Computed values

Co4Pt2Cu (R-3m) | EAM (force field) (remark: without LO-TO splitting) | highest phonon wavenumber at q = 0 (without LO–TO splitting) 280 1/cm
MgTaRh2 (P4/mmm) | PBEsol+SOC (remark: without LO-TO splitting) | highest phonon wavenumber at q = 0 (without LO–TO splitting) 288 1/cm
Mg2V3O8 (C2/m) | PET-OMat-S (machine-learned potential) (remark: without LO-TO splitting) | highest phonon wavenumber at q = 0 (without LO–TO splitting) 670 1/cm
TiNi4Al5 (P4/mmm) | MEAM (force field) (remark: doubtful: it relaxed to a cell whose proportions differ from the given one's by over 8%; without LO-TO splitting) | highest phonon wavenumber at q = 0 (without LO–TO splitting) 432 1/cm
Ca5ZnO6 (C2/m) | PBEsol (remark: without LO-TO splitting) | highest phonon wavenumber at q = 0 (without LO–TO splitting) 486 1/cm
LaY2In (I-4m2) | PBEsol (remark: without LO-TO splitting) | highest phonon wavenumber at q = 0 (without LO–TO splitting) 155 1/cm
Ti3VC2P2 (P3m1) | PET-MAD-S 1.6 (machine-learned potential) (remark: without LO-TO splitting) | highest phonon wavenumber at q = 0 (without LO–TO splitting) 589 1/cm
W4Rh5Zn (P4/mmm) | PET-MAD-S 1.6 (machine-learned potential) (remark: without LO-TO splitting) | highest phonon wavenumber at q = 0 (without LO–TO splitting) 236 1/cm
Ra2YMoO6 (Fm-3m) | PET-MAD-S 1.6 (machine-learned potential) (remark: without LO-TO splitting) | highest phonon wavenumber at q = 0 (without LO–TO splitting) 654 1/cm
CuBiSeTe (R-3m) | SevenNet-0+D3(BJ) (machine-learned potential) (remark: without LO-TO splitting) | highest phonon wavenumber at q = 0 (without LO–TO splitting) 175 1/cm
YMnC2 (P6_3/mmc) | PET-OMat-S (machine-learned potential) (remark: without LO-TO splitting) | highest phonon wavenumber at q = 0 (without LO–TO splitting) 876 1/cm
Nb4InC2Bi (P-6m2) | MACE-MPA-0 (machine-learned potential) (remark: without LO-TO splitting) | highest phonon wavenumber at q = 0 (without LO–TO splitting) 470 1/cm